First-principles data

* Mg2GeSiO6 [R3], R3 order with 12% unlike pairs: rigid-ion Morse (force field) total energy minus that of the R3 configuration in which 25% of pairs are unlike 71.52 meV per atom
* monoclinic AuFeV2O7 [C2]: GGA-PBE net spin moment 0.45 Bohr magnetons per atom